Simulation summary

1. Au at an Ti site in a-Ti<sub>42</sub>Si<sub>8</sub>N<sub>50</sub>, unweighted average over sites: r²SCAN (remark: not checked against measurements; a learned potential made the glass; some hops don't start from their lowest state; other atoms move most in some hops; only 1 site gave a value; sites were chosen for an easy hop of the host's atom) Q − Q<sub>self</sub> for the vacancy hop, with Ti as the self-diffusing atom (barrier difference less binding) 0.77 eV
2. Au on Ti's site in amorphous Ti38B25N37, mean over sites: PBEsol on r2SCAN geometries (remark: not checked against measurements; a learned potential made the glass; some hops differ from the host atom's; only 2 sites gave a value; sites were chosen for an easy hop of the host's atom) Q − Q<sub>self</sub> for the vacancy hop, with Ti as the self-diffusing atom (barrier difference less binding) -0.32 eV